r2SCAN predicts that V2IrSi (Immm) has a mean interband ε″ (800–2500 nm) of 32.

r2SCAN gives YCoS3 (Pnma) an Y-site V$_{zz}$ of 2.67 ×10²¹ V/m², an EFG asymmetry (Y) of 0.58, a Co-site V$_{zz}$ of -2.06 ×10²¹ V/m², an EFG asymmetry (Co) of 0.09, a magnitude of C$_{Q}$(Co) of 20.9 MHz and a highest Co NQR frequency of 4.47 MHz.

r2SCAN+U predicts that Mn$_{3}$Cr$_{2}$Sb(PO$_{4}$)$_{6}$ (P1, no. 1) has a net magnetization of 0.00 μB/atom.

HSE06 predicts that alpha-dicerium trisulfide (Pnma, no. 62) has a computed smallest direct gap of 1.37 eV. Experimentally, Ce2S3 (γ, I-43d) has a band gap of 1.9 eV (Ce 4f to 5d conduction band, approximate, dark red pigment).

HSE06 gives Ba2La2CoW2O12 (R-3m) a magnitude of the largest Co magnetic moment within atomic spheres of 2.61 μB.

r2SCAN+U predicts that NaCu$_{2}$AmF$_{8}$ (I422, no. 97) has a n(Cu 3d) per atom summed over filled states of 9.1, a VBM-referenced center of mass of the occupied Cu 3d partial DOS of -4.75 eV, a n(Am 6d) per atom summed over filled states of 0.9, a VBM-referenced center of mass of the occupied Am 6d partial DOS of -5.58 eV, a n(Am 5f) per atom summed over filled states of 6.1 and a VBM-referenced center of mass of the occupied Am 5f partial DOS of -0.38 eV.

r2SCAN+rVV10 predicts that C$_{28}$H$_{28}$Br$_{2}$N$_{4}$O$_{10}$Zn (P-1, no. 2) has a formation energy per atom of -0.35 eV per atom.

r2SCAN gives pyrochlore neodymium ruthenate a C$_{11}$ of 308 GPa, a C$_{12}$ of 147 GPa and a C$_{44}$ of 90.0 GPa.

r2SCAN predicts that Ni$_{3}$Pt$_{4}$Ga$_{2}$ (C2/m, no. 12) has a n(Ni 3d) per atom summed over filled states of 8.8, an occupied Ni 3d band center relative to the Fermi level of -1.87 eV, a n(Pt 5d) per atom summed over filled states of 9.0, an occupied Pt 5d band center relative to the Fermi level of -3.81 eV, a n(Ga 4s) per atom summed over filled states of 1.2 and an occupied Ga 4s band center relative to the Fermi level of -7.85 eV.

r2SCAN gives CaZn(SO4)2 (C2/m) a ratio of bulk modulus to shear modulus of 1.75, a longitudinal elastic wave velocity (v$_{l}$) of 5.83 km s⁻¹, a transverse sound velocity of 3.32 km s⁻¹, a mean sound speed of 3.69 km s⁻¹, a Debye characteristic temperature of 476 K and a minimum lattice thermal conductivity of 1.3 W m-1 K-1.

r2SCAN+U predicts that NaCuNiF6 (P-31c) has a shortest Cu–F bond length of 1.90 Å, a shortest Ni–F bond length of 2.00 Å and a shortest Na–F bond length of 2.30 Å.

r2SCAN+rVV10 gives C$_{40}$H$_{24}$F$_{4}$N$_{2}$O$_{8}$Rh$_{2}$ (P-1, no. 2) a n(C 2p) per atom summed over filled states of 2.6, a VBM-referenced center of mass of the occupied C 2p partial DOS of -5.89 eV, a n(O 2p) per atom summed over filled states of 4.6, a VBM-referenced center of mass of the occupied O 2p partial DOS of -5.21 eV, a n(F 2p) per atom summed over filled states of 5.0 and a VBM-referenced center of mass of the occupied F 2p partial DOS of -7.02 eV.